At the PBEsol+DMFT level, CoPtGe8 in C222, orthorhombic shows a highest long-lived on-site d-electron moment in the paramagnetic (PM) phase of 0.083 μ_B, a largest instantaneous d-shell magnetic moment of 1.357 μ_B and a quasiparticle mass enhancement 1/Z of 1.053.
According to LMBJ, LiAgBa2Te2F2 in P-4m2, tetragonal has a theoretical minimum direct energy gap of 2.929 eV.
At the HSE06+D3(BJ) level, C2N2Se in Cmce, orthorhombic (pressurized to 4 GPa) shows a theoretical Eg of 4.32 eV.
According to optPBE-vdW, Sc2PSe in Pmmn (+1.5% biaxial strain in the (001) plane) has a mean atomic volume of 20.3 A^3/atom.